Compound, Symmetry, Method, Eg (PBE0) [eV]
Li₂ZnBe₃B₂O₈, "P4̄, tetragonal", PBE0, 8.19